Relaxed structures from a DFT study of H2O adsorbed on Ru/Si-terminated CsCl-type RuSi(110) precovered with 14.4 Si per nm²

They can include metastable forms and reference structures, such as a clean host or a free molecule. Learned potentials proposed many of the starting structures, and made any amorphous part.

A slab (H2ORu32Si46), relaxed in rev-vdW-DF2 with the first 32 atoms held:
81
Lattice="10.1525 0 0 -3.3842 9.5719 0 0 0 25" pbc="T T F"
Ru 0.846 1.196 6
Si 3.384 1.196 6
Ru 5.922 1.196 6
Si 8.46 1.196 6
Si 0 3.59 6
Ru 2.538 3.59 6
Si 5.076 3.59 6
Ru 7.614 3.59 6
Ru -0.846 5.982 6
Si 1.692 5.982 6
Ru 4.23 5.982 6
Si 6.768 5.982 6
Si -1.692 8.375 6
Ru 0.846 8.375 6
Si 3.384 8.375 6
Ru 5.922 8.375 6
Si 0 0 8.072
Ru 2.538 0 8.072
Si 5.076 0 8.072
Ru 7.614 0 8.072
Ru -0.846 2.393 8.072
Si 1.692 2.393 8.072
Ru 4.23 2.393 8.072
Si 6.768 2.393 8.072
Si -1.692 4.786 8.072
Ru 0.846 4.786 8.072
Si 3.384 4.786 8.072
Ru 5.922 4.786 8.072
Ru -2.538 7.179 8.072
Si 0 7.179 8.072
Ru 2.538 7.179 8.072
Si 5.076 7.179 8.072
Si 3.412 1.228 10.136
Ru 2.537 3.591 10.141
Si 5.086 3.613 10.133
Ru 7.606 3.585 10.125
Si 6.795 6.015 10.134
Si -1.682 8.4 10.133
Ru 0.837 8.373 10.123
Ru 5.922 8.376 10.141
Si 8.436 1.149 10.169
Ru 0.847 1.192 10.152
Ru 5.913 1.189 10.155
Si -0.022 3.544 10.165
Si 1.667 5.935 10.166
Ru -0.856 5.975 10.155
Ru 4.232 5.977 10.15
Si 3.361 8.33 10.164
Si 6.729 2.432 12.132
Si -0.041 7.221 12.133
Si 0.027 0.018 12.227
Ru 2.617 0.116 12.208
Ru 9.144 2.256 12.216
Si 1.713 2.364 12.17
Ru 4.296 2.524 12.232
Ru 0.76 4.606 12.229
Si -1.668 4.739 12.17
Si 3.413 4.805 12.23
Ru 6.003 4.905 12.208
Ru 2.375 7.041 12.209
Si 5.09 7.149 12.172
Ru -2.474 7.308 12.233
Ru 4.144 9.391 12.228
Si 1.714 9.527 12.175
Si 3.998 0.929 14.291
Si 7.383 5.713 14.275
Si 7.7 1.99 14.386
Si 1.113 3.165 14.44
Si 6.016 3.738 14.409
Si 0.936 6.777 14.385
Si -0.745 8.533 14.42
Si 6.304 0.109 14.459
Si -0.211 1.212 14.459
Si 3.631 3.388 14.527
Si -0.464 4.897 14.46
Si 3.176 5.996 14.46
Si 4.497 7.949 14.454
Si 7.013 8.185 14.518
H 6.007 5.978 16.647
O 5.27 6.084 17.281
H 5.687 6.021 18.155

A slab (H2ORu32Si46), relaxed in rev-vdW-DF2 with the first 32 atoms held:
81
Lattice="10.1525 0 0 -3.3842 9.5719 0 0 0 25" pbc="T T F"
Ru 0.846 1.196 6
Si 3.384 1.196 6
Ru 5.922 1.196 6
Si 8.46 1.196 6
Si 0 3.59 6
Ru 2.538 3.59 6
Si 5.076 3.59 6
Ru 7.614 3.59 6
Ru -0.846 5.982 6
Si 1.692 5.982 6
Ru 4.23 5.982 6
Si 6.768 5.982 6
Si -1.692 8.375 6
Ru 0.846 8.375 6
Si 3.384 8.375 6
Ru 5.922 8.375 6
Si 0 0 8.072
Ru 2.538 0 8.072
Si 5.076 0 8.072
Ru 7.614 0 8.072
Ru -0.846 2.393 8.072
Si 1.692 2.393 8.072
Ru 4.23 2.393 8.072
Si 6.768 2.393 8.072
Si -1.692 4.786 8.072
Ru 0.846 4.786 8.072
Si 3.384 4.786 8.072
Ru 5.922 4.786 8.072
Ru -2.538 7.179 8.072
Si 0 7.179 8.072
Ru 2.538 7.179 8.072
Si 5.076 7.179 8.072
Si 3.411 1.229 10.134
Ru 2.538 3.59 10.14
Si 5.087 3.614 10.133
Ru 7.605 3.587 10.123
Si 6.797 6.014 10.136
Si -1.682 8.399 10.133
Ru 0.838 8.371 10.124
Ru 5.922 8.377 10.141
Si 8.436 1.149 10.167
Ru 0.848 1.191 10.15
Ru 5.913 1.189 10.155
Si -0.023 3.544 10.164
Si 1.667 5.935 10.169
Ru -0.855 5.975 10.155
Ru 4.231 5.978 10.152
Si 3.362 8.33 10.164
Si 6.727 2.436 12.134
Si -0.039 7.218 12.133
Si 0.029 0.02 12.23
Ru 2.619 0.119 12.208
Ru 9.144 2.256 12.209
Si 1.705 2.363 12.173
Ru 4.294 2.523 12.233
Ru 0.76 4.604 12.227
Si -1.669 4.742 12.175
Si 3.411 4.805 12.226
Ru 6.002 4.902 12.208
Ru 2.376 7.042 12.216
Si 5.097 7.15 12.17
Ru -2.472 7.311 12.233
Ru 4.145 9.392 12.229
Si 1.717 9.526 12.17
Si 4.003 0.932 14.274
Si 7.388 5.72 14.292
Si 7.706 1.997 14.387
Si 6.028 3.756 14.425
Si 0.934 6.784 14.389
Si 4.501 7.955 14.441
Si -0.749 8.532 14.412
Si 6.308 0.115 14.459
Si -0.207 1.216 14.459
Si 1.117 3.167 14.458
Si 3.633 3.407 14.515
Si -0.459 4.899 14.458
Si 3.175 6.003 14.458
Si 7.018 8.181 14.527
H 2.645 1.241 16.65
O 1.915 1.385 17.285
H 2.353 1.457 18.149

A slab (H2ORu32Si46), relaxed in rev-vdW-DF2 with the first 32 atoms held:
81
Lattice="10.1525 0 0 -3.3842 9.5719 0 0 0 25" pbc="T T F"
Ru 0.846 1.196 6
Si 3.384 1.196 6
Ru 5.922 1.196 6
Si 8.46 1.196 6
Si 0 3.59 6
Ru 2.538 3.59 6
Si 5.076 3.59 6
Ru 7.614 3.59 6
Ru -0.846 5.982 6
Si 1.692 5.982 6
Ru 4.23 5.982 6
Si 6.768 5.982 6
Si -1.692 8.375 6
Ru 0.846 8.375 6
Si 3.384 8.375 6
Ru 5.922 8.375 6
Si 0 0 8.072
Ru 2.538 0 8.072
Si 5.076 0 8.072
Ru 7.614 0 8.072
Ru -0.846 2.393 8.072
Si 1.692 2.393 8.072
Ru 4.23 2.393 8.072
Si 6.768 2.393 8.072
Si -1.692 4.786 8.072
Ru 0.846 4.786 8.072
Si 3.384 4.786 8.072
Ru 5.922 4.786 8.072
Ru -2.538 7.179 8.072
Si 0 7.179 8.072
Ru 2.538 7.179 8.072
Si 5.076 7.179 8.072
Si 3.412 1.228 10.136
Ru 2.537 3.591 10.141
Si 5.086 3.613 10.133
Ru 7.606 3.585 10.124
Si 6.795 6.015 10.134
Si -1.682 8.4 10.133
Ru 0.836 8.373 10.123
Ru 5.921 8.377 10.141
Si 8.436 1.149 10.169
Ru 0.847 1.192 10.152
Ru 5.913 1.189 10.155
Si -0.022 3.544 10.165
Si 1.668 5.936 10.167
Ru -0.855 5.975 10.155
Ru 4.232 5.977 10.15
Si 3.361 8.33 10.165
Si 6.729 2.432 12.131
Si -0.041 7.221 12.132
Si 0.028 0.018 12.228
Ru 2.617 0.116 12.209
Ru 9.144 2.256 12.216
Si 1.714 2.364 12.169
Ru 4.296 2.523 12.233
Ru 0.76 4.607 12.23
Si -1.667 4.74 12.169
Si 3.414 4.805 12.232
Ru 6.003 4.905 12.208
Ru 2.375 7.042 12.209
Si 5.09 7.149 12.172
Ru -2.475 7.307 12.232
Ru 4.143 9.391 12.229
Si 1.714 9.527 12.175
Si 3.996 0.926 14.291
Si 7.382 5.708 14.273
Si 7.7 1.986 14.385
Si 1.11 3.161 14.438
Si 6.013 3.732 14.406
Si 0.936 6.775 14.384
Si -0.747 8.529 14.419
Si 6.303 0.106 14.46
Si -0.212 1.208 14.46
Si 3.628 3.382 14.528
Si -0.464 4.895 14.46
Si 3.176 5.992 14.461
Si 4.496 7.946 14.453
Si 7.012 8.178 14.518
H 6.041 5.977 16.652
O 5.302 6.101 17.281
H 5.696 5.954 18.157

A slab (H2ORu32Si46), relaxed in rev-vdW-DF2 with the first 32 atoms held:
81
Lattice="10.1525 0 0 -3.3842 9.5719 0 0 0 25" pbc="T T F"
Ru 0.846 1.196 6
Si 3.384 1.196 6
Ru 5.922 1.196 6
Si 8.46 1.196 6
Si 0 3.59 6
Ru 2.538 3.59 6
Si 5.076 3.59 6
Ru 7.614 3.59 6
Ru -0.846 5.982 6
Si 1.692 5.982 6
Ru 4.23 5.982 6
Si 6.768 5.982 6
Si -1.692 8.375 6
Ru 0.846 8.375 6
Si 3.384 8.375 6
Ru 5.922 8.375 6
Si 0 0 8.072
Ru 2.538 0 8.072
Si 5.076 0 8.072
Ru 7.614 0 8.072
Ru -0.846 2.393 8.072
Si 1.692 2.393 8.072
Ru 4.23 2.393 8.072
Si 6.768 2.393 8.072
Si -1.692 4.786 8.072
Ru 0.846 4.786 8.072
Si 3.384 4.786 8.072
Ru 5.922 4.786 8.072
Ru -2.538 7.179 8.072
Si 0 7.179 8.072
Ru 2.538 7.179 8.072
Si 5.076 7.179 8.072
Si 3.412 1.228 10.136
Ru 2.537 3.591 10.141
Si 5.087 3.613 10.133
Ru 7.606 3.585 10.124
Si 6.796 6.015 10.134
Si -1.681 8.4 10.133
Ru 0.837 8.373 10.123
Ru 5.922 8.376 10.14
Si 8.436 1.149 10.169
Ru 0.847 1.192 10.152
Ru 5.913 1.189 10.155
Si -0.022 3.544 10.164
Si 1.667 5.936 10.167
Ru -0.855 5.975 10.155
Ru 4.232 5.977 10.15
Si 3.361 8.33 10.164
Si 6.729 2.432 12.132
Si -0.041 7.222 12.133
Si 0.027 0.018 12.226
Ru 2.617 0.116 12.209
Ru 9.144 2.256 12.216
Si 1.713 2.364 12.17
Ru 4.296 2.524 12.233
Ru 0.761 4.606 12.229
Si -1.667 4.739 12.17
Si 3.413 4.805 12.231
Ru 6.003 4.905 12.207
Ru 2.376 7.042 12.21
Si 5.089 7.149 12.173
Ru -2.475 7.308 12.233
Ru 4.144 9.391 12.227
Si 1.715 9.527 12.175
Si 4.001 0.931 14.291
Si 7.386 5.715 14.272
Si 7.702 1.994 14.388
Si 1.115 3.167 14.441
Si 6.017 3.741 14.409
Si 0.936 6.779 14.386
Si -0.743 8.537 14.423
Si 6.307 0.111 14.458
Si -0.21 1.214 14.458
Si 3.632 3.39 14.527
Si -0.462 4.898 14.459
Si 3.176 5.998 14.46
Si 4.499 7.95 14.455
Si 7.015 8.189 14.517
H 6.049 5.975 16.636
O 5.325 6.064 17.289
H 5.765 6 18.152

A slab (H2ORu32Si46), relaxed in rev-vdW-DF2 with the first 32 atoms held:
81
Lattice="10.1525 0 0 -3.3842 9.5719 0 0 0 25" pbc="T T F"
Ru 0.846 1.196 6
Si 3.384 1.196 6
Ru 5.922 1.196 6
Si 8.46 1.196 6
Si 0 3.59 6
Ru 2.538 3.59 6
Si 5.076 3.59 6
Ru 7.614 3.59 6
Ru -0.846 5.982 6
Si 1.692 5.982 6
Ru 4.23 5.982 6
Si 6.768 5.982 6
Si -1.692 8.375 6
Ru 0.846 8.375 6
Si 3.384 8.375 6
Ru 5.922 8.375 6
Si 0 0 8.072
Ru 2.538 0 8.072
Si 5.076 0 8.072
Ru 7.614 0 8.072
Ru -0.846 2.393 8.072
Si 1.692 2.393 8.072
Ru 4.23 2.393 8.072
Si 6.768 2.393 8.072
Si -1.692 4.786 8.072
Ru 0.846 4.786 8.072
Si 3.384 4.786 8.072
Ru 5.922 4.786 8.072
Ru -2.538 7.179 8.072
Si 0 7.179 8.072
Ru 2.538 7.179 8.072
Si 5.076 7.179 8.072
Si 3.413 1.229 10.136
Ru 2.537 3.591 10.141
Si 5.087 3.613 10.133
Ru 7.606 3.585 10.125
Si 6.796 6.015 10.134
Si -1.681 8.4 10.133
Ru 0.836 8.373 10.123
Ru 5.922 8.376 10.14
Si 8.436 1.149 10.169
Ru 0.847 1.192 10.152
Ru 5.913 1.189 10.155
Si -0.022 3.544 10.165
Si 1.667 5.935 10.166
Ru -0.856 5.975 10.155
Ru 4.232 5.977 10.15
Si 3.361 8.33 10.164
Si 6.729 2.432 12.133
Si -0.041 7.222 12.134
Si 0.026 0.019 12.225
Ru 2.618 0.117 12.209
Ru 9.144 2.256 12.216
Si 1.713 2.364 12.17
Ru 4.296 2.526 12.233
Ru 0.76 4.606 12.229
Si -1.667 4.74 12.17
Si 3.413 4.806 12.23
Ru 6.003 4.906 12.208
Ru 2.375 7.041 12.209
Si 5.088 7.149 12.173
Ru -2.475 7.309 12.233
Ru 4.144 9.39 12.227
Si 1.715 9.527 12.175
Si 4.004 0.934 14.292
Si 7.387 5.719 14.275
Si 7.703 1.998 14.389
Si 1.117 3.17 14.441
Si 6.02 3.746 14.412
Si 0.938 6.782 14.386
Si -0.739 8.541 14.425
Si 6.309 0.114 14.458
Si -0.209 1.218 14.458
Si 3.634 3.395 14.527
Si -0.462 4.901 14.459
Si 3.178 6.002 14.458
Si 4.502 7.953 14.458
Si 7.018 8.194 14.515
H 6.025 6.036 16.656
O 5.291 6.182 17.285
H 5.724 6.292 18.147
